crystal & system & theory & remark & result \\
\hline
amorphous ternary oxide containing gallium and zinc in a mole ratio of 5 to 1 & Ga atom (with a share of the trapped electrons; neighbours O at 1.87, 1.90 and 1.92 Å; nearest metal Ga at 2.47 Å; 3.35 Å from the defect) at interstitial H (charge -1; as a hydroxyl; nearest metals Ga at 2.4 Å, Ga at 2.4 Å, Zn at 2.9 Å, Ga at 2.9 Å and Ga at 3.3 Å) & r2SCAN ΔSCF & not checked against measurements; a learned potential made the glass; metals trap two of the electrons, and in HSE06 such forms are almost never as stable as charge +1; without the cell's charged background, about 0.2 eV higher per unit of positive charge & Ga 2p XPS binding energy shift vs. the mean over Ga atoms in the defect-free film -0.51 eV \\
amorphous-phase InGaZnO$_4$ & Ga atom (neighbours O at 1.85, 1.87, 1.89 and 1.95 Å; nearest metal Zn at 3.12 Å; 3.78 Å from the defect) at an O vacancy (charge +2; the missing O was bonded to 3 In and 1 Ga; nearest metals In at 2.2 Å, Ga at 2.2 Å, In at 2.4 Å, In at 2.9 Å and Zn at 3.5 Å) & r2SCAN ΔSCF & not checked against measurements; a learned potential made the glass; without the cell's charged background, about 0.2 eV higher per unit of positive charge & Ga 2p XPS binding energy shift vs. the mean over Ga atoms in the defect-free film 0.86 eV \\
amorphous ternary oxide containing gallium and zinc in a mole ratio of 1 to 1 & metal with a share of the trapped electrons at an O vacancy (charge 0) & LAK ΔSCF on r2SCAN geometries & not checked against measurements; a learned potential made the glass & average Ga 2p chemical shift at 10 gallium sites from the mean gallium binding energy in the defect-free film -0.45 eV; minimum Ga 2p core-level binding-energy shift over 10 Ga sites (relative to the Ga mean in the defect-free film) -0.67 eV; highest Ga 2p core-level shift among 10 Ga sites, relative to the mean Ga 2p binding energy of the defect-free film -0.13 eV; 1-standard-deviation spread of the Ga 2p XPS chemical shift over the 10 sites at which that atom is gallium 0.17 eV; average Zn 2p chemical shift at 5 zinc sites from the mean zinc binding energy in the defect-free film 0.07 eV; minimum Zn 2p core-level binding-energy shift over 5 Zn sites (relative to the Zn mean in the defect-free film) -0.27 eV \\
amorphous In-Ga oxide (In:Ga = 1:5) & Ga atom (neighbours O at 1.84, 1.85, 1.88 and 1.92 Å; nearest metal Ga at 2.94 Å; 2.39 Å from the defect) at an O vacancy (charge +2; the missing O was bonded to 1 In and 3 Ga; nearest metals In at 2.0 Å, Ga at 2.2 Å, Ga at 2.4 Å, Ga at 2.8 Å and Ga at 3.3 Å) & LAK ΔSCF on r2SCAN geometries & not checked against measurements; a learned potential made the glass; includes a lasting rearrangement of the glass; without the cell's charged background, about 0.2 eV higher per unit of positive charge & Ga 2p XPS binding energy shift vs. the mean over Ga atoms in the defect-free film 0.70 eV \\
amorphous In-Ga-Zn oxide (In:Ga:Zn = 1:3:6) & Ga atom (with a share of the trapped electrons; neighbours O at 1.87, 1.92 and 1.92 Å; nearest metal Zn at 2.56 Å; 1.68 Å from the defect) at an O vacancy (charge 0; the missing O was bonded to 1 In, 1 Ga and 2 Zn; nearest metals Ga at 1.7 Å, Zn at 1.7 Å, Zn at 1.9 Å, In at 2.8 Å and Ga at 3.5 Å) & HSE06 ΔSCF on r2SCAN geometries & not checked against measurements; a learned potential made the glass & Ga 2p XPS binding energy shift vs. the mean over Ga atoms in the defect-free film -0.38 eV \\
GaN & F$_{\mathrm{N}}$ defect, charge +2, atom: Ga with 3 N at 1.88 to 1.89 Å and 1 F at 2.20 Å, 2.2 Å from the defect & HSE06 ΔSCF on r2SCAN geometries & such values missed their lab check, which had only other elements & Ga 2p binding energy shift with respect to the pristine bulk 1.64 eV \\
amorphous-phase Ga$_2$O$_3$ & Ga atom (with a share of the trapped electrons; neighbours O at 1.89, 1.95 and 1.96 Å; nearest metal Ga at 2.42 Å; 3.6 Å from the defect) at interstitial H (charge -1; as a hydroxyl; nearest metals Ga at 2.6 Å, Ga at 2.6 Å, Ga at 2.8 Å, Ga at 2.9 Å and Ga at 3.1 Å) & r2SCAN ΔSCF & not checked against measurements; a learned potential made the glass; metals trap two of the electrons, and in HSE06 such forms are almost never as stable as charge +1; includes a lasting rearrangement of the glass; without the cell's charged background, about 0.2 eV higher per unit of positive charge & Ga 2p XPS binding energy shift vs. the mean over Ga atoms in the defect-free film -0.85 eV \\
non-crystalline In–Ga–Zn oxide with [In]:[Ga]:[Zn] = 3:1:1 & metal with a share of the trapped electrons at interstitial H (charge -1; with two electrons trapped on metals) & HSE06 ΔSCF on r2SCAN geometries & not checked against measurements; a learned potential made the glass; without the cell's charged background, about 0.2 eV higher per unit of positive charge; most sites may ionize in a larger cell; some sites include a lasting rearrangement of the glass; most sites are probably less stable than at charge +1 & average Ga 2p chemical shift at 5 gallium sites from the mean gallium binding energy in the defect-free film -0.72 eV; minimum Ga 2p core-level binding-energy shift over 5 Ga sites (relative to the Ga mean in the defect-free film) -0.98 eV; highest Ga 2p core-level shift among 5 Ga sites, relative to the mean Ga 2p binding energy of the defect-free film -0.22 eV \\
non-crystalline In–Ga–Zn oxide with [In]:[Ga]:[Zn] = 3:1:2 & Ga atom (with a share of the trapped electrons; neighbours O at 1.88, 1.94 and 2.00 Å; nearest metal Zn at 2.42 Å; 4.23 Å from the defect) at interstitial H (charge -1; as a hydroxyl; nearest metals Zn at 2.4 Å, Zn at 2.4 Å, Zn at 2.5 Å, In at 2.8 Å and In at 2.9 Å) & r2SCAN ΔSCF & not checked against measurements; a learned potential made the glass; metals trap two of the electrons, and in HSE06 such forms are almost never as stable as charge +1; without the cell's charged background, about 0.2 eV higher per unit of positive charge & Ga 2p XPS binding energy shift vs. the mean over Ga atoms in the defect-free film -0.50 eV \\
amorphous ternary oxide containing indium and gallium in a mole ratio of 1 to 2 & Ga atom (with a share of the trapped electrons; neighbours O at 1.86, 1.87 and 1.90 Å; nearest metal Ga at 2.42 Å; 2.09 Å from the defect) at an O vacancy (charge 0; the missing O was bonded to 4 Ga; nearest metals Ga at 1.8 Å, Ga at 2.1 Å, Ga at 2.3 Å, Ga at 2.3 Å and Ga at 3.2 Å) & HSE06 ΔSCF on r2SCAN geometries & not checked against measurements; a learned potential made the glass & Ga 2p XPS binding energy shift vs. the mean over Ga atoms in the defect-free film -0.46 eV \\
non-crystalline In–Ga–Zn oxide with [In]:[Ga]:[Zn] = 5:1:6 & Ga atom (neighbours O at 1.83, 1.86 and 1.89 Å; H at 1.61 Å; nearest metal In at 3.02 Å; 1.61 Å from the defect) at an O vacancy holding two H (charge 0; as two H on metals; the missing O was bonded to 1 In, 1 Ga and 1 Zn; nearest metals Zn at 1.9 Å, Ga at 1.9 Å, In at 2.3 Å, Zn at 3.4 Å and Zn at 3.5 Å) & LAK ΔSCF on r2SCAN geometries & not checked against measurements; a learned potential made the glass & Ga 2p XPS binding energy shift vs. the mean over Ga atoms in the defect-free film 0.06 eV \\
non-crystalline In–Ga–Zn oxide with [In]:[Ga]:[Zn] = 1:3:2 & Ga atom (neighbours O at 1.81, 1.81, 1.85 and 1.94 Å; nearest metal Ga at 2.99 Å; 1.97 Å from the defect) at an O vacancy (charge +2; the missing O was bonded to 2 In and 1 Ga; nearest metals Ga at 2.0 Å, Ga at 2.4 Å, In at 2.4 Å, In at 3.0 Å and Ga at 3.0 Å) & HSE06 ΔSCF on r2SCAN geometries & not checked against measurements; a learned potential made the glass; includes a lasting rearrangement of the glass; without the cell's charged background, about 0.2 eV higher per unit of positive charge & Ga 2p XPS binding energy shift vs. the mean over Ga atoms in the defect-free film 0.74 eV \\
amorphous In-Ga-Zn oxide (In:Ga:Zn = 2:3:1) & Ga atom (with a share of the trapped electrons; neighbours O at 1.91, 1.98, 1.98 and 2.03 Å; nearest metal In at 2.83 Å; 3.22 Å from the defect) at interstitial H (charge -1; as a hydroxyl; nearest metals Ga at 2.5 Å, Ga at 2.6 Å, Ga at 2.6 Å, In at 2.9 Å and In at 2.9 Å) & LAK ΔSCF on r2SCAN geometries & not checked against measurements; a learned potential made the glass; it may ionize in a larger cell; metals trap two of the electrons, and in HSE06 such forms are almost never as stable as charge +1; without the cell's charged background, about 0.2 eV higher per unit of positive charge & Ga 2p XPS binding energy shift vs. the mean over Ga atoms in the defect-free film -0.47 eV \\
amorphous HfO2 on amorphous InGa3Zn2O8 & Ga atom (bonded to 3 O at 1.82 to 1.86 Å and 1 N at 1.91 Å; bonded to the added N; 6.6 Å into the amorphous InGa3Zn2O8 from the interface) at an O vacancy with added N (charge 0; spin moment 1 μB; 6.4 Å into the amorphous InGa3Zn2O8 from the interface) in a stack & HSE06 ΔSCF & atoms' shifts narrowly missed their lab check; one small model of the interface; the mean of any spin-split line & ΔE$_B$(Ga 2p) relative to the same atom in the defect-free system -0.20 eV \\
non-crystalline In–Ga–Zn oxide with [In]:[Ga]:[Zn] = 1:2:1 & Ga atom (with a share of the trapped electrons; neighbours O at 1.84, 1.91 and 1.97 Å; nearest metal In at 2.55 Å; 2.6 Å from the defect) at an O vacancy holding one H (charge -1; as H on metal; the missing O was bonded to 1 In, 1 Ga and 1 Zn; nearest metals In at 2.0 Å, Zn at 2.1 Å, Ga at 2.6 Å, Ga at 3.2 Å and Zn at 3.5 Å) & r2SCAN ΔSCF & not checked against measurements; a learned potential made the glass; metals trap two of the electrons, and in HSE06 such forms are almost never as stable as charge +1; includes a lasting rearrangement of the glass; without the cell's charged background, about 0.2 eV higher per unit of positive charge & Ga 2p XPS binding energy shift vs. the mean over Ga atoms in the defect-free film -0.46 eV \\
amorphous ternary oxide containing indium and gallium in a mole ratio of 1 to 1 & Ga atom (neighbours O at 1.87, 1.90, 1.91, 1.93 and 2.29 Å; nearest metal Ga at 3.10 Å; 3.94 Å from the defect) at an O vacancy (charge +2; the missing O was bonded to 1 In and 2 Ga; nearest metals In at 2.1 Å, Ga at 2.2 Å, Ga at 2.3 Å, Ga at 2.7 Å and Ga at 3.2 Å) & LAK ΔSCF on r2SCAN geometries & not checked against measurements; a learned potential made the glass; includes a lasting rearrangement of the glass; without the cell's charged background, about 0.2 eV higher per unit of positive charge & Ga 2p XPS binding energy shift vs. the mean over Ga atoms in the defect-free film -0.03 eV \\